First-principles data

Within HSE06 hybrid DFT, RuIr3 in Pm-3m is found to have an average volume per atom of 13.8 A^3/atom.

Within MACE-MPA-0 (machine-learned potential), GaBaN in P4/nmm is found to have a heat of formation of -0.49 eV/atom.

CdScKF6 in P312 was studied in r2SCAN meta-GGA, where its heat of formation equals -3.39 eV/atom.

MoZnCdMgO6 in R3 was studied in r2SCAN+D3(BJ)-ATM (remark: doubtful), where its electron band mass equals 1.58 m_0.

A15 PdTi3 was studied in SCAN, where its near-Fermi-level density of states (DOS, window half-width ≈ 0.4 eV) equals 1.248 states/eV per atom.

Pd2Cl5F3 in Cm (-2.4% biaxial strain in the (001) plane) was studied in DFT (PBEsol) (remark: doubtful: the gap is so narrow that the bands may be crossed or inverted), where its calculated smallest direct gap equals 0.112 eV.

Within r2SCAN meta-GGA, In2AlGa3As6 in P1 is found to have a ρ of 5.162 g/cm^3, an average nearest-neighbor distance of 2.480 Å, a unit-cell edge length a of 7.108 Å, a lattice constant b of 7.115 Å, a lattice parameter c of 7.122 Å and an avg. NN distance at the As site (4 neighbors) of 2.519 Å.

Within HSE06 hybrid DFT, thortveitite-type In2Ge2O7 in C2/m (+2.4% shear strain between [100] and [010]) (remark: without LO-TO splitting) is found to have a highest optical phonon frequency at Γ of 1029 cm^-1.